Relaxed structures from a DFT study of Rh(EtCp)(cod) adsorbed on Rh(211) precovered with 7.9 NH per nm²

They can include metastable forms and reference structures, such as a clean host or a free molecule. Learned potentials proposed many of the starting structures, and made any amorphous part.

A slab (C15H35N14Rh121), relaxed in rev-vdW-DF2 with the first 60 atoms held:
185
Lattice="13.4753 0 0 -2.6951 13.2031 0 0 0 30" pbc="T T F"
Rh 6.738 0 6
Rh -0.27 1.32 6
Rh 6.199 2.641 6
Rh -0.808 3.961 6
Rh 5.66 5.281 6
Rh -1.347 6.601 6
Rh 5.121 7.922 6
Rh -1.887 9.242 6
Rh 4.582 10.562 6
Rh -2.426 11.883 6
Rh 2.156 0.44 6.778
Rh 8.624 1.76 6.778
Rh 1.617 3.081 6.778
Rh 8.085 4.401 6.778
Rh 1.078 5.721 6.778
Rh 7.546 7.042 6.778
Rh 0.539 8.362 6.778
Rh 7.007 9.682 6.778
Rh 0 11.002 6.778
Rh 6.468 12.323 6.778
Rh 11.05 0.88 7.556
Rh 4.043 2.2 7.556
Rh 10.511 3.521 7.556
Rh 3.504 4.841 7.556
Rh 9.972 6.161 7.556
Rh 2.965 7.482 7.556
Rh 9.433 8.802 7.556
Rh 2.426 10.122 7.556
Rh 8.894 11.443 7.556
Rh 1.887 12.763 7.556
Rh 0 0 8.334
Rh 6.468 1.32 8.334
Rh -0.539 2.641 8.334
Rh 5.929 3.961 8.334
Rh -1.078 5.281 8.334
Rh 5.39 6.601 8.334
Rh -1.617 7.922 8.334
Rh 4.851 9.242 8.334
Rh -2.156 10.562 8.334
Rh 4.312 11.883 8.334
Rh 8.894 0.44 9.112
Rh 1.887 1.76 9.112
Rh 8.355 3.081 9.112
Rh 1.347 4.401 9.112
Rh 7.816 5.721 9.112
Rh 0.808 7.042 9.112
Rh 7.277 8.362 9.112
Rh 0.27 9.682 9.112
Rh 6.738 11.002 9.112
Rh -0.269 12.323 9.112
Rh 4.312 0.88 9.89
Rh 10.78 2.2 9.89
Rh 3.773 3.521 9.89
Rh 10.241 4.841 9.89
Rh 3.234 6.161 9.89
Rh 9.702 7.482 9.89
Rh 2.695 8.802 9.89
Rh 9.163 10.122 9.89
Rh 2.156 11.443 9.89
Rh 8.624 12.763 9.89
Rh 6.736 -0.001 10.629
Rh 12.661 3.962 10.636
Rh -1.876 9.238 10.611
Rh 13.188 1.323 10.682
Rh 6.192 2.642 10.666
Rh 5.644 5.28 10.671
Rh 12.119 6.597 10.665
Rh 5.103 7.917 10.653
Rh 4.565 10.561 10.673
Rh 11.032 11.879 10.662
Rh 2.15 0.442 11.388
Rh 8.081 4.402 11.408
Rh 1.056 5.718 11.432
Rh 7.538 7.023 11.414
Rh 0.527 8.361 11.428
Rh 6.989 9.682 11.398
Rh -0.022 11.003 11.405
Rh 6.446 12.32 11.433
Rh 8.598 1.77 11.452
Rh 1.591 3.056 11.454
Rh 11.053 0.877 12.181
Rh 4.036 2.206 12.177
Rh 10.479 3.521 12.172
Rh 3.506 4.853 12.184
Rh 9.976 6.147 12.164
Rh 2.942 7.481 12.188
Rh 9.406 8.793 12.156
Rh 2.449 10.114 12.156
Rh 8.89 11.448 12.162
Rh 1.852 12.765 12.173
Rh 6.478 1.276 13.018
Rh 5.841 3.954 13.039
Rh -1.606 7.921 13.018
Rh 11.321 10.517 12.993
Rh 4.324 11.879 13.044
Rh 12.898 2.662 13.054
Rh 12.386 5.291 13.077
Rh 5.321 6.609 13.114
Rh 4.798 9.271 13.144
Rh 10.706 13.177 13.065
Rh 8.922 0.455 13.739
Rh 1.353 4.389 13.729
Rh 7.294 8.352 13.727
Rh 0.274 9.741 13.718
Rh -0.297 12.314 13.745
Rh 7.792 5.726 13.843
Rh 0.729 7.045 13.781
Rh 6.728 10.984 13.765
Rh 1.822 1.722 13.925
Rh 8.281 3.048 13.908
Rh 4.373 0.873 14.529
Rh 9.746 7.524 14.504
N 5.53 8.019 14.496
Rh 9.201 10.086 14.508
Rh 2.177 11.494 14.536
Rh 3.755 3.511 14.592
N 12.193 3.88 14.575
Rh 3.17 6.163 14.605
Rh 2.601 8.849 14.596
N 11.006 9.131 14.583
Rh 8.606 12.701 14.614
N 3.454 13.08 14.602
N 0.991 0.094 14.695
Rh 10.847 2.208 14.68
N 6.859 4.181 14.673
Rh 10.315 4.875 14.725
H 6.736 -0.001 15.437
N 9.96 0.646 15.442
H -0.686 3.982 15.404
N 1.785 7.28 15.447
H -1.86 9.256 15.401
N 1.246 10.048 15.437
N 7.799 11.064 15.426
N 3.063 1.907 15.506
N 9.428 3.293 15.54
N 2.37 4.598 15.455
N 8.927 6.069 15.469
H 5.258 7.915 15.483
H 6.49 4.133 15.634
H -2.062 13.183 15.653
H 4.528 9.955 16.201
H 9.607 0.636 16.407
H 1.988 4.513 16.406
H 8.529 6.021 16.417
H 1.382 7.201 16.39
H 0.845 10.011 16.382
H 7.403 10.903 16.374
H 2.708 1.788 16.463
H 9.051 3.222 16.495
H 5.672 12.309 16.742
H 7.239 8.425 16.758
H 9.538 8.626 17.076
C 4.585 10.414 17.189
C 5.185 11.669 17.474
H 9.462 10.881 17.638
H 3.558 7.908 17.77
C 7.524 8.574 17.809
C 9.014 8.805 18.031
H 2.138 8.885 18.086
C 3.971 9.905 18.394
H 5.812 7.437 18.457
C 3.149 8.653 18.475
C 9.301 10.234 18.517
H 9.405 8.058 18.741
Rh 6.257 10.074 18.684
C 6.686 8.002 18.808
C 5.036 11.898 18.883
H 10.241 10.275 19.105
C 8.149 10.806 19.318
C 4.236 10.834 19.432
H 8.125 11.902 19.353
H 5.386 12.77 19.432
H 2.44 7.126 19.854
C 3.028 8.055 19.874
H 7.774 6.679 20.147
C 7.171 7.608 20.192
H 4.02 7.825 20.289
C 7.511 10.117 20.393
H 3.924 10.748 20.47
H 2.528 8.748 20.566
H 9.037 8.622 20.72
H 6.286 7.364 20.801
C 7.954 8.741 20.882
H 7.029 10.741 21.154
H 7.805 8.679 21.971

A slab (C15H35N14Rh121), relaxed in rev-vdW-DF2 with the first 60 atoms held:
185
Lattice="13.4753 0 0 -2.6951 13.2031 0 0 0 30" pbc="T T F"
Rh 6.738 0 6
Rh -0.27 1.32 6
Rh 6.199 2.641 6
Rh -0.808 3.961 6
Rh 5.66 5.281 6
Rh -1.347 6.601 6
Rh 5.121 7.922 6
Rh -1.887 9.242 6
Rh 4.582 10.562 6
Rh -2.426 11.883 6
Rh 2.156 0.44 6.778
Rh 8.624 1.76 6.778
Rh 1.617 3.081 6.778
Rh 8.085 4.401 6.778
Rh 1.078 5.721 6.778
Rh 7.546 7.042 6.778
Rh 0.539 8.362 6.778
Rh 7.007 9.682 6.778
Rh 0 11.002 6.778
Rh 6.468 12.323 6.778
Rh 11.05 0.88 7.556
Rh 4.043 2.2 7.556
Rh 10.511 3.521 7.556
Rh 3.504 4.841 7.556
Rh 9.972 6.161 7.556
Rh 2.965 7.482 7.556
Rh 9.433 8.802 7.556
Rh 2.426 10.122 7.556
Rh 8.894 11.443 7.556
Rh 1.887 12.763 7.556
Rh 0 0 8.334
Rh 6.468 1.32 8.334
Rh -0.539 2.641 8.334
Rh 5.929 3.961 8.334
Rh -1.078 5.281 8.334
Rh 5.39 6.601 8.334
Rh -1.617 7.922 8.334
Rh 4.851 9.242 8.334
Rh -2.156 10.562 8.334
Rh 4.312 11.883 8.334
Rh 8.894 0.44 9.112
Rh 1.887 1.76 9.112
Rh 8.355 3.081 9.112
Rh 1.347 4.401 9.112
Rh 7.816 5.721 9.112
Rh 0.808 7.042 9.112
Rh 7.277 8.362 9.112
Rh 0.27 9.682 9.112
Rh 6.738 11.002 9.112
Rh -0.269 12.323 9.112
Rh 4.312 0.88 9.89
Rh 10.78 2.2 9.89
Rh 3.773 3.521 9.89
Rh 10.241 4.841 9.89
Rh 3.234 6.161 9.89
Rh 9.702 7.482 9.89
Rh 2.695 8.802 9.89
Rh 9.163 10.122 9.89
Rh 2.156 11.443 9.89
Rh 8.624 12.763 9.89
Rh 6.738 0.003 10.629
Rh 12.652 3.957 10.645
Rh 5.644 5.277 10.637
Rh -1.886 9.238 10.623
Rh 13.19 1.323 10.677
Rh 6.187 2.644 10.669
Rh 12.112 6.597 10.671
Rh 5.1 7.916 10.678
Rh 4.572 10.565 10.671
Rh 11.043 11.884 10.663
Rh 2.157 0.446 11.389
Rh 8.604 1.766 11.427
Rh 8.065 4.404 11.434
Rh 1.051 5.718 11.433
Rh 7.516 7.036 11.414
Rh 0.525 8.358 11.429
Rh 7.003 9.682 11.389
Rh -0.021 11.004 11.406
Rh 1.591 3.058 11.459
Rh 6.452 12.305 11.454
Rh 9.986 6.157 12.147
Rh 11.058 0.877 12.182
Rh 4.043 2.207 12.172
Rh 10.477 3.521 12.165
Rh 3.481 4.831 12.152
Rh 2.961 7.483 12.19
Rh 9.406 8.8 12.172
Rh 2.441 10.121 12.158
Rh 8.897 11.449 12.174
Rh 1.859 12.768 12.175
Rh 6.495 1.333 13.031
Rh -1.598 7.92 13.027
Rh -2.135 10.521 12.998
Rh 4.301 11.919 13.023
Rh 12.881 2.667 13.077
Rh 5.911 3.955 13.08
Rh 12.377 5.293 13.093
Rh 5.366 6.559 13.061
Rh 4.781 9.222 13.077
Rh 10.719 13.189 13.06
Rh 8.922 0.458 13.726
Rh 1.354 4.393 13.748
Rh 7.868 5.768 13.722
Rh 7.274 8.352 13.747
Rh 0.293 9.74 13.728
Rh -0.286 12.323 13.749
Rh 8.282 3.09 13.797
Rh 0.772 7.036 13.766
Rh 1.845 1.747 13.886
Rh 6.684 10.978 13.913
Rh 4.39 0.885 14.538
Rh 9.754 7.528 14.533
Rh 9.239 10.119 14.522
Rh 2.185 11.498 14.539
N 12.153 3.888 14.579
N 5.18 5.181 14.578
Rh 2.64 8.835 14.592
N 11.019 9.123 14.594
Rh 8.624 12.76 14.595
N 3.467 13.082 14.598
N 1.011 0.127 14.685
Rh 10.768 2.262 14.718
Rh 3.823 3.552 14.719
Rh 10.24 4.864 14.737
Rh 3.252 6.16 14.707
N 5.873 9.345 14.686
H 6.773 0.005 15.415
N 9.936 0.654 15.433
H -0.718 3.994 15.403
H 5.785 5.315 15.398
N 8.835 6.075 15.428
N 1.814 7.272 15.428
H -1.847 9.253 15.411
N 1.281 10.033 15.437
N 3.058 1.917 15.48
N 9.251 3.309 15.493
N 2.305 4.59 15.486
N 7.922 11.151 15.499
H 0.657 0.028 15.646
H 5.584 9.239 15.667
H 9.544 0.559 16.377
H 2.673 1.791 16.423
H 8.844 3.23 16.435
H 1.909 4.514 16.432
H 8.416 6.066 16.367
H 1.425 7.193 16.377
H 0.891 9.977 16.387
H 7.554 11.013 16.451
H 4.869 11.191 16.597
H 7.216 8.281 16.678
H 4.04 8.567 16.758
H 9.331 9.13 17.127
H 3.443 11.791 17.425
C 4.465 11.398 17.604
H 7.97 0.212 17.715
C 7.529 8.128 17.72
H 6.323 6.34 17.788
C 4.118 8.812 17.822
C 8.887 8.735 18.057
C 5.303 12.476 18.291
C 7.017 6.965 18.37
H 9.575 7.946 18.403
C 4.347 10.114 18.372
H 6.351 12.156 18.402
H 8.613 10.819 18.572
H 3.589 6.833 18.765
C 3.816 7.89 18.889
H 8.572 5.623 19.095
Rh 5.965 8.659 19.078
C 8.762 9.858 19.096
H 4.92 12.712 19.295
C 7.729 6.228 19.489
H 9.701 9.977 19.673
C 4.301 9.948 19.797
H 7.015 5.51 19.923
C 7.584 9.645 20.025
C 3.923 8.591 20.107
H 9.251 7.498 20.414
H 7.225 10.559 20.514
H 4.447 10.735 20.534
C 8.211 7.185 20.594
C 7.315 8.416 20.7
H 3.79 8.18 21.105
H 8.218 6.657 21.56
H 6.748 8.492 21.634

A slab (C15H35N14Rh121), relaxed in rev-vdW-DF2 with the first 60 atoms held:
185
Lattice="13.4753 0 0 -2.6951 13.2031 0 0 0 30" pbc="T T F"
Rh 6.738 0 6
Rh -0.27 1.32 6
Rh 6.199 2.641 6
Rh -0.808 3.961 6
Rh 5.66 5.281 6
Rh -1.347 6.601 6
Rh 5.121 7.922 6
Rh -1.887 9.242 6
Rh 4.582 10.562 6
Rh -2.426 11.883 6
Rh 2.156 0.44 6.778
Rh 8.624 1.76 6.778
Rh 1.617 3.081 6.778
Rh 8.085 4.401 6.778
Rh 1.078 5.721 6.778
Rh 7.546 7.042 6.778
Rh 0.539 8.362 6.778
Rh 7.007 9.682 6.778
Rh 0 11.002 6.778
Rh 6.468 12.323 6.778
Rh 11.05 0.88 7.556
Rh 4.043 2.2 7.556
Rh 10.511 3.521 7.556
Rh 3.504 4.841 7.556
Rh 9.972 6.161 7.556
Rh 2.965 7.482 7.556
Rh 9.433 8.802 7.556
Rh 2.426 10.122 7.556
Rh 8.894 11.443 7.556
Rh 1.887 12.763 7.556
Rh 0 0 8.334
Rh 6.468 1.32 8.334
Rh -0.539 2.641 8.334
Rh 5.929 3.961 8.334
Rh -1.078 5.281 8.334
Rh 5.39 6.601 8.334
Rh -1.617 7.922 8.334
Rh 4.851 9.242 8.334
Rh -2.156 10.562 8.334
Rh 4.312 11.883 8.334
Rh 8.894 0.44 9.112
Rh 1.887 1.76 9.112
Rh 8.355 3.081 9.112
Rh 1.347 4.401 9.112
Rh 7.816 5.721 9.112
Rh 0.808 7.042 9.112
Rh 7.277 8.362 9.112
Rh 0.27 9.682 9.112
Rh 6.738 11.002 9.112
Rh -0.269 12.323 9.112
Rh 4.312 0.88 9.89
Rh 10.78 2.2 9.89
Rh 3.773 3.521 9.89
Rh 10.241 4.841 9.89
Rh 3.234 6.161 9.89
Rh 9.702 7.482 9.89
Rh 2.695 8.802 9.89
Rh 9.163 10.122 9.89
Rh 2.156 11.443 9.89
Rh 8.624 12.763 9.89
Rh 6.728 0.006 10.629
Rh 6.217 2.64 10.65
Rh 5.648 5.272 10.647
Rh 5.098 7.914 10.637
Rh 11.569 9.242 10.648
Rh 13.186 1.314 10.697
Rh -0.806 3.957 10.654
Rh 12.118 6.59 10.666
Rh 4.559 10.572 10.655
Rh 11.029 11.878 10.675
Rh 2.141 0.433 11.433
Rh 1.606 3.082 11.434
Rh 8.093 4.402 11.395
Rh 1.07 5.725 11.423
Rh 7.526 7.021 11.427
Rh 0.529 8.36 11.417
Rh 6.995 9.688 11.39
Rh -0.036 10.986 11.441
Rh 6.455 12.321 11.417
Rh 8.592 1.776 11.452
Rh 9.415 8.788 12.142
Rh 1.881 12.764 12.138
Rh 11.022 0.884 12.16
Rh 4.053 2.2 12.182
Rh 10.503 3.529 12.172
Rh 3.512 4.861 12.19
Rh 9.973 6.145 12.177
Rh 2.445 10.109 12.213
Rh 8.871 11.441 12.156
Rh 2.962 7.485 12.254
Rh 4.877 9.253 12.936
Rh 5.844 3.945 12.991
Rh 5.336 6.616 12.976
Rh -1.587 7.908 13.032
Rh 6.442 1.277 13.057
Rh 12.915 2.664 13.13
Rh -1.029 5.309 13.081
Rh 4.326 11.887 13.053
Rh 10.758 13.163 13.148
Rh 11.278 10.536 13.152
Rh 8.938 0.449 13.692
Rh 1.445 4.509 13.74
Rh 7.231 8.352 13.671
Rh 0.404 9.655 13.738
Rh 6.69 10.966 13.738
Rh 7.736 5.73 13.787
Rh 0.82 7.105 13.779
Rh -0.22 12.276 13.757
Rh 2.027 1.77 13.858
Rh 8.257 3.041 13.898
N 0.226 1.425 14.457
N 11.166 9 14.54
Rh 2.169 11.435 14.509
Rh 3.813 3.558 14.61
N 12.179 3.933 14.582
N 6.825 4.183 14.642
Rh 9.714 7.551 14.641
Rh 2.859 8.963 14.631
N 10.498 11.802 14.649
N 3.595 13.103 14.572
Rh 10.785 2.224 14.716
Rh 10.301 4.829 14.697
Rh 4.388 0.801 14.765
Rh 8.587 12.674 14.778
Rh 3.227 6.322 14.883
Rh 9.149 10.132 14.876
H 6.891 0.028 15.396
N 9.881 0.651 15.419
H -0.143 1.36 15.42
H -0.721 4.007 15.43
N 8.896 5.968 15.396
N 8.159 8.521 15.411
H -1.728 9.114 15.373
H 5.581 9.305 15.358
N 3.075 2.003 15.547
N 2.411 4.654 15.465
N 7.57 11.143 15.503
H -2.356 11.923 15.459
N 0.735 12.369 15.505
N 9.37 3.291 15.55
H 6.447 4.11 15.599
H 5.844 6.689 15.638
C 4.769 8.668 15.721
C 4.917 7.214 15.88
H 8.492 5.892 16.338
H 11.569 6.575 16.266
H 7.736 8.362 16.336
H 9.451 0.604 16.351
H 2.048 4.467 16.41
Rh 1.361 7.751 16.427
H -0.481 9.777 16.354
H 7.169 11.051 16.446
H 2.653 1.94 16.483
H 9.001 3.244 16.51
H 0.121 5.366 16.45
H 4.424 11.178 16.453
H 0.378 12.235 16.461
C 3.807 9.161 16.659
C 3.969 6.81 16.878
C -0.009 6.213 17.132
C -0.319 9.007 17.122
C 12.053 6.721 17.246
H 11.023 8.623 17.213
C 3.977 10.544 17.238
H 4.042 5.882 17.45
C 3.274 8.001 17.394
H 3.016 11.015 17.498
C -1.514 8.21 17.621
H 1.391 10.121 17.736
C 0.802 9.224 17.941
H 11.476 6.101 17.962
H 1.817 5.719 18.147
C 0.976 6.419 18.118
H 5.866 10.07 18.235
H 3.098 8.071 18.467
C 4.892 10.529 18.474
H -1.588 8.335 18.714
H 5.074 11.55 18.842
C 0.893 8.68 19.35
H 4.451 9.949 19.298
C 0.699 7.144 19.429
H -0.328 6.912 19.754
H 1.872 8.954 19.774
H 0.147 9.189 19.989
H 1.359 6.736 20.209

A slab (C15H35N14Rh121), relaxed in rev-vdW-DF2 with the first 60 atoms held:
185
Lattice="13.4753 0 0 -2.6951 13.2031 0 0 0 30" pbc="T T F"
Rh 6.738 0 6
Rh -0.27 1.32 6
Rh 6.199 2.641 6
Rh -0.808 3.961 6
Rh 5.66 5.281 6
Rh -1.347 6.601 6
Rh 5.121 7.922 6
Rh -1.887 9.242 6
Rh 4.582 10.562 6
Rh -2.426 11.883 6
Rh 2.156 0.44 6.778
Rh 8.624 1.76 6.778
Rh 1.617 3.081 6.778
Rh 8.085 4.401 6.778
Rh 1.078 5.721 6.778
Rh 7.546 7.042 6.778
Rh 0.539 8.362 6.778
Rh 7.007 9.682 6.778
Rh 0 11.002 6.778
Rh 6.468 12.323 6.778
Rh 11.05 0.88 7.556
Rh 4.043 2.2 7.556
Rh 10.511 3.521 7.556
Rh 3.504 4.841 7.556
Rh 9.972 6.161 7.556
Rh 2.965 7.482 7.556
Rh 9.433 8.802 7.556
Rh 2.426 10.122 7.556
Rh 8.894 11.443 7.556
Rh 1.887 12.763 7.556
Rh 0 0 8.334
Rh 6.468 1.32 8.334
Rh -0.539 2.641 8.334
Rh 5.929 3.961 8.334
Rh -1.078 5.281 8.334
Rh 5.39 6.601 8.334
Rh -1.617 7.922 8.334
Rh 4.851 9.242 8.334
Rh -2.156 10.562 8.334
Rh 4.312 11.883 8.334
Rh 8.894 0.44 9.112
Rh 1.887 1.76 9.112
Rh 8.355 3.081 9.112
Rh 1.347 4.401 9.112
Rh 7.816 5.721 9.112
Rh 0.808 7.042 9.112
Rh 7.277 8.362 9.112
Rh 0.27 9.682 9.112
Rh 6.738 11.002 9.112
Rh -0.269 12.323 9.112
Rh 4.312 0.88 9.89
Rh 10.78 2.2 9.89
Rh 3.773 3.521 9.89
Rh 10.241 4.841 9.89
Rh 3.234 6.161 9.89
Rh 9.702 7.482 9.89
Rh 2.695 8.802 9.89
Rh 9.163 10.122 9.89
Rh 2.156 11.443 9.89
Rh 8.624 12.763 9.89
Rh 6.737 0.001 10.631
Rh 12.653 3.957 10.643
Rh 5.643 5.277 10.637
Rh -1.887 9.237 10.623
Rh 13.189 1.323 10.677
Rh 6.187 2.643 10.671
Rh 12.111 6.598 10.67
Rh 5.1 7.916 10.679
Rh 4.572 10.566 10.671
Rh 11.041 11.884 10.663
Rh 2.156 0.446 11.388
Rh 8.604 1.765 11.425
Rh 8.065 4.407 11.431
Rh 1.054 5.719 11.431
Rh 7.515 7.037 11.415
Rh 0.523 8.356 11.429
Rh 7.002 9.683 11.391
Rh -0.021 11.004 11.405
Rh 1.589 3.058 11.46
Rh 6.451 12.303 11.456
Rh 9.986 6.16 12.148
Rh 11.055 0.878 12.181
Rh 4.043 2.205 12.172
Rh 10.479 3.521 12.163
Rh 3.481 4.831 12.152
Rh 2.961 7.483 12.191
Rh 9.404 8.8 12.173
Rh 2.442 10.119 12.158
Rh 8.894 11.449 12.178
Rh 1.859 12.768 12.174
Rh 6.494 1.33 13.04
Rh -1.603 7.917 13.032
Rh -2.137 10.519 12.995
Rh 4.302 11.918 13.031
Rh 12.878 2.664 13.08
Rh 5.908 3.954 13.079
Rh 12.385 5.291 13.082
Rh 5.366 6.557 13.062
Rh 4.782 9.22 13.072
Rh 10.716 13.189 13.06
Rh 8.919 0.46 13.726
Rh 1.355 4.391 13.748
Rh 7.868 5.769 13.719
Rh 7.272 8.352 13.748
Rh 0.29 9.735 13.722
Rh -0.29 12.32 13.748
Rh 8.283 3.096 13.778
Rh 0.775 7.036 13.765
Rh 1.845 1.744 13.885
Rh 6.679 10.972 13.929
Rh 4.386 0.877 14.535
Rh 9.243 10.122 14.526
Rh 2.177 11.492 14.527
N 12.157 3.89 14.577
N 5.178 5.175 14.578
Rh 9.744 7.541 14.552
Rh 2.643 8.838 14.604
N 11.021 9.124 14.596
Rh 8.615 12.773 14.594
N 3.464 13.066 14.615
N 1.008 0.126 14.684
Rh 10.763 2.265 14.729
Rh 3.82 3.545 14.715
Rh 10.254 4.883 14.71
Rh 3.254 6.159 14.707
N 5.863 9.331 14.691
N 9.917 0.658 15.442
H -0.714 4.002 15.4
H 5.778 5.304 15.402
N 8.834 6.071 15.429
N 1.818 7.272 15.429
H -1.843 9.258 15.411
N 1.266 10.031 15.431
N 3.058 1.911 15.485
N 9.256 3.348 15.46
N 2.306 4.588 15.485
N 7.938 11.161 15.498
H 4.045 13.167 15.461
H 0.653 0.027 15.645
H 5.526 9.195 15.653
H 6.897 2.02 16.314
H 9.472 0.544 16.362
H 2.641 1.787 16.416
H 8.814 3.338 16.387
H 1.915 4.51 16.433
H 8.431 6.009 16.372
H 1.42 7.184 16.373
H 0.875 9.992 16.381
H 7.599 11.036 16.459
H 5.51 11.256 16.782
H 3.461 10.185 16.941
H 2.373 12.243 17.316
C 6.891 2.092 17.402
C 5.288 10.942 17.818
H 4.703 2.105 17.87
C 3.789 10.631 17.897
H 9.066 2.126 17.989
H 5.901 10.035 18.016
C 5.727 2.145 18.234
C 2.986 11.898 18.161
C 8.017 2.179 18.276
H 6.646 12.552 18.478
H 3.577 9.878 18.673
C 5.685 12.082 18.735
Rh 6.853 0.342 18.862
C 2.572 12.282 19.468
H 1.654 12.878 19.54
C 6.141 2.379 19.595
C 7.558 2.389 19.631
H 10.337 2.981 19.835
C 5.262 12.216 20.093
H 10.065 1.289 20.303
H 4.619 10.175 20.415
H 5.483 2.508 20.451
C 9.907 2.333 20.614
C 2.912 11.511 20.73
H 5.915 12.804 20.747
C 8.425 2.635 20.834
H 2.294 10.594 20.809
C 4.412 11.178 20.821
H 8.317 3.694 21.13
H 10.479 2.5 21.537
H 2.634 12.142 21.589
H 8.042 2.046 21.684
H 4.717 11.141 21.878

A slab (C15H35N14Rh121), relaxed in rev-vdW-DF2 with the first 60 atoms held:
185
Lattice="13.4753 0 0 -2.6951 13.2031 0 0 0 30" pbc="T T F"
Rh 6.738 0 6
Rh -0.27 1.32 6
Rh 6.199 2.641 6
Rh -0.808 3.961 6
Rh 5.66 5.281 6
Rh -1.347 6.601 6
Rh 5.121 7.922 6
Rh -1.887 9.242 6
Rh 4.582 10.562 6
Rh -2.426 11.883 6
Rh 2.156 0.44 6.778
Rh 8.624 1.76 6.778
Rh 1.617 3.081 6.778
Rh 8.085 4.401 6.778
Rh 1.078 5.721 6.778
Rh 7.546 7.042 6.778
Rh 0.539 8.362 6.778
Rh 7.007 9.682 6.778
Rh 0 11.002 6.778
Rh 6.468 12.323 6.778
Rh 11.05 0.88 7.556
Rh 4.043 2.2 7.556
Rh 10.511 3.521 7.556
Rh 3.504 4.841 7.556
Rh 9.972 6.161 7.556
Rh 2.965 7.482 7.556
Rh 9.433 8.802 7.556
Rh 2.426 10.122 7.556
Rh 8.894 11.443 7.556
Rh 1.887 12.763 7.556
Rh 0 0 8.334
Rh 6.468 1.32 8.334
Rh -0.539 2.641 8.334
Rh 5.929 3.961 8.334
Rh -1.078 5.281 8.334
Rh 5.39 6.601 8.334
Rh -1.617 7.922 8.334
Rh 4.851 9.242 8.334
Rh -2.156 10.562 8.334
Rh 4.312 11.883 8.334
Rh 8.894 0.44 9.112
Rh 1.887 1.76 9.112
Rh 8.355 3.081 9.112
Rh 1.347 4.401 9.112
Rh 7.816 5.721 9.112
Rh 0.808 7.042 9.112
Rh 7.277 8.362 9.112
Rh 0.27 9.682 9.112
Rh 6.738 11.002 9.112
Rh -0.269 12.323 9.112
Rh 4.312 0.88 9.89
Rh 10.78 2.2 9.89
Rh 3.773 3.521 9.89
Rh 10.241 4.841 9.89
Rh 3.234 6.161 9.89
Rh 9.702 7.482 9.89
Rh 2.695 8.802 9.89
Rh 9.163 10.122 9.89
Rh 2.156 11.443 9.89
Rh 8.624 12.763 9.89
Rh 6.738 0.002 10.629
Rh 12.652 3.958 10.644
Rh 5.644 5.278 10.636
Rh 11.588 9.236 10.625
Rh 13.19 1.323 10.674
Rh 6.187 2.644 10.668
Rh 12.111 6.598 10.671
Rh 5.1 7.916 10.678
Rh 4.572 10.565 10.67
Rh 11.043 11.883 10.662
Rh 2.159 0.445 11.385
Rh 8.604 1.767 11.425
Rh 8.066 4.406 11.433
Rh 1.052 5.719 11.433
Rh 7.516 7.037 11.416
Rh 0.524 8.356 11.431
Rh 7.003 9.682 11.391
Rh -0.021 11.001 11.404
Rh 1.591 3.058 11.458
Rh 6.452 12.303 11.454
Rh 11.057 0.877 12.179
Rh 4.045 2.206 12.171
Rh 10.477 3.522 12.163
Rh 3.481 4.833 12.151
Rh 9.986 6.159 12.151
Rh 2.961 7.483 12.192
Rh 9.404 8.799 12.177
Rh 2.442 10.119 12.162
Rh 8.894 11.446 12.176
Rh 1.864 12.768 12.177
Rh 6.492 1.333 13.032
Rh -1.601 7.917 13.035
Rh -2.137 10.517 13.002
Rh 4.301 11.918 13.022
Rh 10.716 13.185 13.047
Rh 12.881 2.665 13.073
Rh 5.913 3.957 13.074
Rh 12.379 5.293 13.091
Rh 5.366 6.559 13.06
Rh 4.782 9.221 13.072
Rh 8.918 0.458 13.72
Rh 7.871 5.769 13.72
Rh 0.297 9.735 13.729
Rh -0.271 12.314 13.739
Rh 8.279 3.092 13.791
Rh 1.354 4.391 13.752
Rh 0.776 7.037 13.767
Rh 7.268 8.353 13.753
Rh 1.851 1.746 13.875
Rh 6.678 10.974 13.924
Rh 4.391 0.883 14.548
Rh 9.234 10.118 14.529
Rh 2.192 11.494 14.548
N 12.155 3.886 14.574
N 5.178 5.18 14.573
Rh 9.748 7.535 14.554
Rh 2.648 8.835 14.61
N 11.017 9.128 14.6
Rh 8.62 12.765 14.591
N 3.468 13.079 14.605
N 1.024 0.116 14.653
Rh 10.763 2.261 14.71
Rh 3.823 3.55 14.702
Rh 10.244 4.864 14.738
Rh 3.252 6.156 14.71
N 5.858 9.34 14.694
N 9.922 0.655 15.425
H -0.698 3.992 15.384
H 5.779 5.31 15.396
N 8.833 6.07 15.434
N 1.818 7.269 15.432
H -1.847 9.263 15.415
N 1.281 10.029 15.442
H 4.079 13.199 15.422
N 3.056 1.925 15.475
N 9.248 3.31 15.486
N 2.308 4.581 15.484
N 7.925 11.161 15.504
H -2.004 13.189 15.613
H 5.507 9.222 15.653
H 9.532 0.571 16.374
H 2.646 1.842 16.415
H 8.834 3.22 16.424
H 1.91 4.465 16.427
H 8.428 6.019 16.375
H 1.421 7.176 16.376
H 0.881 9.98 16.387
H -0.301 1.588 16.472
H 7.563 11.047 16.459
H 10.633 12.06 16.986
H -0.413 12.934 17.168
C 0.178 1.911 17.399
H -0.517 4.065 17.517
H -1.686 10.882 17.632
H 10.602 2.271 17.683
C -2.164 11.854 17.833
H 8.574 13.178 17.832
C 0.083 3.254 17.928
C -1.106 12.945 18.032
C 1.057 1.136 18.243
C 10.604 1.83 18.691
H 10.683 11.76 18.731
C 11 0.461 18.778
H -0.485 12.687 18.906
C 0.819 3.294 19.133
Rh 12.612 1.726 19.326
C 1.388 1.989 19.342
H 9.771 3.62 19.473
H 7.724 11.708 19.476
H 8.655 2.251 19.56
C 9.718 2.541 19.693
H 0.919 4.147 19.799
C 7.832 12.726 19.884
H 2.025 1.707 20.179
H 6.825 13.024 20.218
H 9.547 11.893 20.91
C 10.181 2.303 21.14
C 8.817 12.703 21.067
C 12.289 0.796 21.199
C 11.69 2.09 21.214
H 9.662 1.435 21.577
H 13.244 0.69 21.727
H 12.245 2.879 21.731
H 9.901 3.165 21.765
H 8.294 12.461 22.014
